Formula	Symmetry	Method	Result
tetragonal Co2Ti2La	I4/mmm	r2SCAN	occupation n_3d per Co atom 7.9; cobalt 3d band centre (filled states only, Fermi level at zero) -1.81 eV
tetragonal Pd6FeNb	P4/mmm	r2SCAN	occupation n_4d per Nb atom 4.0; niobium 4d band centre (filled states only, Fermi level at zero) -3.47 eV; occupation n_3d per Fe atom 6.3; iron 3d band centre (filled states only, Fermi level at zero) -4.03 eV; occupation n_4d per Pd atom 9.3; palladium 4d band centre (filled states only, Fermi level at zero) -3.35 eV
Sc3ZnAl	Cmcm	r2SCAN	occupation n_3d per Sc atom 2.0; scandium 3d band centre (filled states only, Fermi level at zero) -1.31 eV; occupation n_3d per Zn atom 9.9; zinc 3d band centre (filled states only, Fermi level at zero) -7.20 eV; occupation n_3p per Al atom 2.9; aluminum 3p band centre (filled states only, Fermi level at zero) -2.09 eV
AgZnIn2	Amm2	r2SCAN	occupation n_5p per In atom 2.2; indium 5p band centre (filled states only, Fermi level at zero) -3.40 eV
monoclinic Ga4Au2La3	C2/m	r2SCAN	occupation n_5d per La atom 2.1; lanthanum 5d band centre (filled states only, Fermi level at zero) -2.64 eV; occupation n_4f per La atom 0.2; lanthanum 4f band centre (filled states only, Fermi level at zero) -1.88 eV; occupation n_5d per Au atom 9.5; gold 5d band centre (filled states only, Fermi level at zero) -5.13 eV
monoclinic SnAg3Te2	C2/m	r2SCAN+rVV10	occupation n_4d per Ag atom 9.8; silver 4d band centre (filled states only, Fermi level at zero) -4.90 eV; occupation n_5s per Sn atom 1.7; tin 5s band centre (filled states only, Fermi level at zero) -7.18 eV; occupation n_5p per Sn atom 2.3; tin 5p band centre (filled states only, Fermi level at zero) -3.38 eV
Mg2Ir3PtSi4	P-4m2	r2SCAN	occupation n_5d per Pt atom 9.0; platinum 5d band centre (filled states only, Fermi level at zero) -5.02 eV; occupation n_5d per Ir atom 8.2; iridium 5d band centre (filled states only, Fermi level at zero) -3.85 eV; occupation n_3p per Si atom 2.9; silicon 3p band centre (filled states only, Fermi level at zero) -4.93 eV
Ca2MnPt4Si3	P-4m2	r2SCAN	occupation n_3d per Mn atom 5.5; manganese 3d band centre (filled states only, Fermi level at zero) -3.33 eV; occupation n_5d per Pt atom 9.1; platinum 5d band centre (filled states only, Fermi level at zero) -4.26 eV; occupation n_3p per Si atom 3.1; silicon 3p band centre (filled states only, Fermi level at zero) -4.03 eV
orthorhombic Ga2PdLaGe	Imm2	r2SCAN	occupation n_4p per Ge atom 2.8; germanium 4p band centre (filled states only, Fermi level at zero) -3.39 eV
ScCoPdIn	F-43m	r2SCAN	occupation n_5s per In atom 1.2; indium 5s band centre (filled states only, Fermi level at zero) -6.37 eV; occupation n_5p per In atom 2.7; indium 5p band centre (filled states only, Fermi level at zero) -2.87 eV
beta1-ThK2F6	-	r2SCAN	occupation n_2p per F atom 5.6; occupied F 2p band centre relative to the VBM -1.04 eV
rhombohedral HfSc2N2	R-3m	r2SCAN	occupation n_3d per Sc atom 1.7; scandium 3d band centre (filled states only, Fermi level at zero) -2.52 eV; occupation n_5d per Hf atom 2.4; hafnium 5d band centre (filled states only, Fermi level at zero) -4.45 eV; occupation n_2p per N atom 4.2; nitrogen 2p band centre (filled states only, Fermi level at zero) -5.21 eV
orthorhombic La3SbN2	Pmmn	r2SCAN	occupation n_5d per La atom 1.6; occupied La 5d band centre relative to the VBM -2.42 eV; occupation n_4f per La atom 0.2; occupied La 4f band centre relative to the VBM -1.83 eV; occupation n_5s per Sb atom 1.6; occupied Sb 5s band centre relative to the VBM -8.54 eV
RbKCrS3	C2/c	r2SCAN+rVV10	occupation n_3p per S atom 4.8; occupied S 3p band centre relative to the VBM -2.23 eV
orthorhombic Ga2RhLaSi	Imm2	r2SCAN	occupation n_4s per Ga atom 1.0; gallium 4s band centre (filled states only, Fermi level at zero) -7.24 eV; occupation n_4p per Ga atom 2.2; gallium 4p band centre (filled states only, Fermi level at zero) -3.57 eV; occupation n_3p per Si atom 2.8; silicon 3p band centre (filled states only, Fermi level at zero) -3.46 eV
CdGeN2	I-42d	r2SCAN	occupation n_2p per N atom 4.5; occupied N 2p band centre relative to the VBM -2.68 eV
C3H2KN5O5	P21/c	r2SCAN+rVV10	occupation n_2p per N atom 2.9; occupied N 2p band centre relative to the VBM -5.58 eV; occupation n_1s per H atom 0.5; occupied H 1s band centre relative to the VBM -8.10 eV
monoclinic AgLi5Cl6	C2/m	r2SCAN	occupation n_4d per Ag atom 9.9; occupied Ag 4d band centre relative to the VBM -1.68 eV; occupation n_3p per Cl atom 5.7; occupied Cl 3p band centre relative to the VBM -2.71 eV
orthorhombic FeV2Si	Ama2	r2SCAN	occupation n_3d per V atom 4.1; vanadium 3d band centre (filled states only, Fermi level at zero) -2.10 eV; occupation n_3d per Fe atom 6.9; iron 3d band centre (filled states only, Fermi level at zero) -2.60 eV; occupation n_3p per Si atom 3.2; silicon 3p band centre (filled states only, Fermi level at zero) -4.17 eV
orthorhombic Mo2NbGe6	C222	r2SCAN	occupation n_4p per Ge atom 2.6; germanium 4p band centre (filled states only, Fermi level at zero) -4.56 eV
trigonal Na2BaMnP2O8	P-3m1	r2SCAN+U	occupation n_2p per O atom 5.2; occupied O 2p band centre relative to the VBM -3.46 eV
monoclinic CuAg2KSe2	C2/m	r2SCAN	occupation n_4p per Se atom 5.0; occupied Se 4p band centre relative to the VBM -3.28 eV
spinel Sc2CdSe4	-	r2SCAN+rVV10	occupation n_4d per Cd atom 10; occupied Cd 4d band centre relative to the VBM -8.18 eV; occupation n_3d per Sc atom 1.6; occupation n_4p per Se atom 4.9; occupied Se 4p band centre relative to the VBM -2.17 eV
orthorhombic Au2Pd2Ca3Ge4	Immm	r2SCAN	occupation n_4p per Ge atom 3.4; germanium 4p band centre (filled states only, Fermi level at zero) -3.08 eV